DFT results

Compound	Symmetry	Case	Theory	Remark	Result
ScCdPt4	F-43m	-	hybrid DFT (HSE06)	-	ν_VRH 0.353; polycrystalline P-wave velocity 4.261 km/s; transverse sound velocity vt of the polycrystalline aggregate 2.032 km/s; Debye temperature from elastic wave velocities 263.1 K
SrNaAs	F-43m	-	DFT-PBEsol	-	ν_VRH 0.266; polycrystalline P-wave velocity 4.032 km/s; transverse sound velocity vt of the polycrystalline aggregate 2.277 km/s; Debye temperature from elastic wave velocities 241.6 K
ZnZr3	Pm-3n	-	DFT-PBEsol	-	ν_VRH 0.270; polycrystalline P-wave velocity 5.073 km/s; transverse sound velocity vt of the polycrystalline aggregate 2.848 km/s; Debye temperature from elastic wave velocities 348.2 K
Co2V	Immm	-	DFT-PBEsol	-	ν_VRH 0.326; polycrystalline P-wave velocity 6.555 km/s; transverse sound velocity vt of the polycrystalline aggregate 3.330 km/s; Debye temperature from elastic wave velocities 501.4 K
PdNb3	Pm-3n	-	optPBE-vdW	-	ν_VRH 0.336; polycrystalline P-wave velocity 5.484 km/s; transverse sound velocity vt of the polycrystalline aggregate 2.723 km/s; Debye temperature from elastic wave velocities 349.9 K
HgMgRb2F6	Fm-3m	-	DFT-PBEsol	-	ν_VRH 0.332; polycrystalline P-wave velocity 4.259 km/s; transverse sound velocity vt of the polycrystalline aggregate 2.135 km/s; Debye temperature from elastic wave velocities 284.6 K
YCuSe2	Pnma	-	DFT-PBEsol	doubtful: two programs disagree under PBEsol	ν_VRH 0.339; transverse sound velocity vt of the polycrystalline aggregate 1.978 km/s; Debye temperature from elastic wave velocities 234.1 K
K2RbP	Fm-3m	-	BEEF-vdW	-	ν_VRH 0.288; polycrystalline P-wave velocity 3.159 km/s; transverse sound velocity vt of the polycrystalline aggregate 1.724 km/s; Debye temperature from elastic wave velocities 175.7 K
RhIrMoW	Pmmm	-	DFT-PBEsol	-	ν_VRH 0.264; polycrystalline P-wave velocity 5.930 km/s; transverse sound velocity vt of the polycrystalline aggregate 3.358 km/s; Debye temperature from elastic wave velocities 456.1 K
PdV3N	Pm-3m	-	DFT (LDA)	-	ν_VRH 0.302; polycrystalline P-wave velocity 7.374 km/s; transverse sound velocity vt of the polycrystalline aggregate 3.930 km/s; Debye temperature from elastic wave velocities 579.0 K
RuTe2	Pa-3	at 1 GPa	DFT-PBEsol	-	ν_VRH 0.243; polycrystalline P-wave velocity 5.252 km/s; transverse sound velocity vt of the polycrystalline aggregate 3.060 km/s; Debye temperature from elastic wave velocities 362.4 K
AuZr2P	Amm2	-	DFT-PBEsol	-	ν_VRH 0.329; polycrystalline P-wave velocity 5.051 km/s; transverse sound velocity vt of the polycrystalline aggregate 2.547 km/s; Debye temperature from elastic wave velocities 322.3 K
Zr3ScC	Pm-3m	-	hybrid DFT (HSE06)	-	ν_VRH 0.275; polycrystalline P-wave velocity 6.195 km/s; transverse sound velocity vt of the polycrystalline aggregate 3.450 km/s; Debye temperature from elastic wave velocities 422.6 K
IrBa2O6	Fm-3m	-	DFT-PBEsol	-	ν_VRH 0.334; polycrystalline P-wave velocity 3.715 km/s; transverse sound velocity vt of the polycrystalline aggregate 1.854 km/s; Debye temperature from elastic wave velocities 253.1 K
MnW3	Cmmm	-	DFT-PBEsol	-	ν_VRH 0.305; polycrystalline P-wave velocity 5.219 km/s; transverse sound velocity vt of the polycrystalline aggregate 2.763 km/s; Debye temperature from elastic wave velocities 376.1 K
In3RuBa	Pm-3m	-	SOGGA	-	ν_VRH 0.292; polycrystalline P-wave velocity 4.025 km/s; transverse sound velocity vt of the polycrystalline aggregate 2.183 km/s; Debye temperature from elastic wave velocities 242.0 K